{"formula": "cubic perovskite BaMoO3", "sg": "Pm-3m", "xc": "SCAN", "density of states within about 0.2 eV of the Fermi level [states/eV per atom]": 0.384}
{"formula": "B82 Ni2In", "case": "at 3 GPa", "xc": "r2SCAN", "remark": "doubtful: the average over energy may be far from the value at the Fermi level itself, and can even change the other way", "density of states within about 0.2 eV of the Fermi level [states/eV per atom]": 0.637}
{"formula": "Ag2CuSn", "sg": "Pmm2", "case": "+2% uniaxial strain along [010], other dimensions held", "xc": "PW91", "density of states within about 0.2 eV of the Fermi level [states/eV per atom]": 0.267}
{"formula": "ordered RuCl1.5Br1.5", "sg": "Amm2", "case": "+1.6% biaxial strain in the (001) plane", "xc": "rVV10", "density of states within about 0.2 eV of the Fermi level [states/eV per atom]": 0.777, "energy relative to the unstrained cell [meV/atom]": 2.494, "mean in-plane stress, positive in tension [GPa]": 0.882}
{"formula": "Cr3Re7", "sg": "P3m1", "xc": "PBEsol", "density of states within about 0.2 eV of the Fermi level [states/eV per atom]": 1.140}
{"formula": "FePtB2", "sg": "I-4m2", "xc": "PBEsol", "density of states within about 0.2 eV of the Fermi level [states/eV per atom]": 0.621, "spin polarisation near the Fermi level [%]": -71.53, "largest spin moment on one atom [μB]": 0.801}
{"formula": "MnFeAl2", "sg": "P4/mmm", "case": "-1.5% uniaxial strain along [100], other dimensions held", "xc": "PBE", "density of states within about 0.2 eV of the Fermi level [states/eV per atom]": 0.778, "mean Fermi velocity [10⁵ m/s]": 2.717, "spin polarisation near the Fermi level [%]": -59.98, "largest spin moment on one atom [μB]": 2.189}
{"formula": "copper aluminum ditelluride (CuAlTe2)", "sg": "Amm2", "xc": "PBE+D3(BJ)", "density of states within about 0.2 eV of the Fermi level [states/eV per atom]": 0.243, "mean Fermi velocity [10⁵ m/s]": 8.676}
{"formula": "BaTiNi2Sb2", "sg": "R3m", "xc": "PBEsol", "density of states within about 0.2 eV of the Fermi level [states/eV per atom]": 0.432}
{"formula": "Al2O2Se", "sg": "I4/mmm", "xc": "LDA", "density of states within about 0.2 eV of the Fermi level [states/eV per atom]": 0.134}
{"formula": "ZrSnTe4", "sg": "P-3m1", "case": "+1% biaxial strain in the (0001) plane", "xc": "r2SCAN+D3(BJ)", "density of states within about 0.2 eV of the Fermi level [states/eV per atom]": 0.235, "energy relative to the unstrained cell [meV/atom]": 1.527, "mean in-plane stress, positive in tension [GPa]": 0.797}
{"formula": "rutile vanadium dioxide", "sg": "P42/mnm", "xc": "r2SCAN", "remark": "doubtful", "density of states within about 0.2 eV of the Fermi level [states/eV per atom]": 0.439}
{"formula": "ordered W0.5Mo0.5N", "sg": "Pmma", "xc": "optB88-vdW", "density of states within about 0.2 eV of the Fermi level [states/eV per atom]": 0.437}
{"formula": "Ba3Al2Si2", "sg": "Immm", "xc": "PBE+D3", "density of states within about 0.2 eV of the Fermi level [states/eV per atom]": 0.451}
{"formula": "KScRu2O6", "sg": "P4/mmm", "xc": "PBEsol", "density of states within about 0.2 eV of the Fermi level [states/eV per atom]": 0.578}
{"formula": "CSi3", "sg": "P3m1", "case": "+2.4% biaxial strain in the (0001) plane", "xc": "r2SCAN", "density of states within about 0.2 eV of the Fermi level [states/eV per atom]": 0.086, "mean in-plane stress, positive in tension [GPa]": 5.786}
{"formula": "zinc-blende Sn0.5Ge0.5", "xc": "LDA (VWN)", "remark": "doubtful", "density of states within about 0.2 eV of the Fermi level [states/eV per atom]": 0.055}
{"formula": "TaWZr2Si4", "sg": "Pmmm", "case": "at 2.5 GPa", "xc": "RPBE", "density of states within about 0.2 eV of the Fermi level [states/eV per atom]": 0.558}
{"formula": "ZrTa3Si4", "sg": "Pm", "xc": "PBE", "density of states within about 0.2 eV of the Fermi level [states/eV per atom]": 0.490}
{"formula": "MnFe2", "sg": "Fmmm", "case": "+4.5% shear strain between [001] and [100]", "xc": "PW91", "density of states within about 0.2 eV of the Fermi level [states/eV per atom]": 1.102, "mean Fermi velocity [10⁵ m/s]": 2.966, "spin polarisation near the Fermi level [%]": 51.73, "largest spin moment on one atom [μB]": 2.285, "energy relative to the unstrained cell [meV/atom]": 9.698, "shear stress [GPa]": 5.754}
{"formula": "BaZn2Sn2", "sg": "P4/nmm", "case": "+2% biaxial strain in the (001) plane", "xc": "PBEsol", "remark": "doubtful", "density of states within about 0.2 eV of the Fermi level [states/eV per atom]": 0.332}
{"formula": "Pt2ZnAg", "sg": "P4/mmm", "case": "-2% biaxial strain in the (001) plane", "xc": "PBE", "remark": "doubtful", "density of states within about 0.2 eV of the Fermi level [states/eV per atom]": 0.526, "mean Fermi velocity [10⁵ m/s]": 5.174, "energy relative to the unstrained cell [meV/atom]": 7.874}
{"formula": "MnFe3B4", "sg": "Pm", "case": "+2% biaxial strain in the (001) plane", "xc": "LDA", "density of states within about 0.2 eV of the Fermi level [states/eV per atom]": 0.681, "spin polarisation near the Fermi level [%]": -71.86, "largest spin moment on one atom [μB]": 1.512}
{"formula": "TiW", "sg": "Pm-3m", "case": "+0.5% biaxial strain in the (001) plane", "xc": "PBE", "density of states within about 0.2 eV of the Fermi level [states/eV per atom]": 1.686, "mean Fermi velocity [10⁵ m/s]": 4.423, "energy relative to the unstrained cell [meV/atom]": 0.571, "mean in-plane stress, positive in tension [GPa]": 0.948}
{"formula": "Co4GePb", "sg": "P-6m2", "xc": "LDA", "density of states within about 0.2 eV of the Fermi level [states/eV per atom]": 1.685, "spin polarisation near the Fermi level [%]": -56.83, "largest spin moment on one atom [μB]": 1.030}
{"formula": "NbMoTiVSi4", "sg": "Pmm2", "xc": "PBEsol", "density of states within about 0.2 eV of the Fermi level [states/eV per atom]": 0.546}
{"formula": "Ni3Co4", "sg": "I4/mmm", "xc": "PBEsol", "density of states within about 0.2 eV of the Fermi level [states/eV per atom]": 1.119, "spin polarisation near the Fermi level [%]": -72.65, "largest spin moment on one atom [μB]": 1.623}
{"formula": "Sn2GePb", "sg": "P3m1", "case": "-3% uniaxial strain along [0001]", "xc": "LDA", "density of states within about 0.2 eV of the Fermi level [states/eV per atom]": 0.192, "mean Fermi velocity [10⁵ m/s]": 3.929}
{"formula": "potassium (K)", "sg": "Im-3m", "case": "at 2 GPa", "experiment": "K (Im-3m) at ambient pressure: plasma energy 3.84 eV (300 K, extrapolated from infrared, Drude fit from infrared)", "xc": "PBE", "density of states within about 0.2 eV of the Fermi level [states/eV per atom]": 0.681, "mean Fermi velocity [10⁵ m/s]": 8.220, "Drude plasma energy (mean over directions) [eV]": 4.618, "resistivity times mean free path, ρλ (mean over directions) [10⁻¹⁶ Ω m²]": 18.37}
{"formula": "Fe6PtNi", "sg": "P4/mmm", "xc": "PBE", "density of states within about 0.2 eV of the Fermi level [states/eV per atom]": 0.973, "spin polarisation near the Fermi level [%]": -52.71, "largest spin moment on one atom [μB]": 2.700}
{"formula": "WIrO4", "sg": "Cmmm", "case": "-1.6% uniaxial strain along [010]", "xc": "LDA", "density of states within about 0.2 eV of the Fermi level [states/eV per atom]": 0.278, "energy relative to the unstrained cell [meV/atom]": 4.244, "uniaxial stress, positive in tension [GPa]": -6.833}
{"formula": "SrPbNb2O6", "sg": "P4/mmm", "case": "+2% biaxial strain in the (001) plane", "xc": "PBE", "density of states within about 0.2 eV of the Fermi level [states/eV per atom]": 0.335, "energy relative to the unstrained cell [meV/atom]": 11.13, "mean in-plane stress, positive in tension [GPa]": 6.389}